## (010) Hf3GeC surface in Cmcm
DFT (r2SCAN) results
vacuum work function: 4.83 eV

## (110) Ir2HfMg surface in Fm-3m
DFT (r2SCAN) results
vacuum work function: 4.44 eV

## (01-18) CoFe6Ge surface in R-3m
DFT (r2SCAN) results
vacuum work function: 4.74 eV

## (100) Ga2FeMn surface in I4/mmm
r2SCAN+rVV10 results
vacuum work function: 4.64 eV